Computed values

Task: estimate the r²SCAN+rVV10 result for the (11-22) surface of WC-type molybdenum monophosphide.
Answer: work function 4.60 eV

Q: What does DFT-r2SCAN give for the (1 1 0) surface of C15 CaAl2?
A: The work function is 3.80 eV.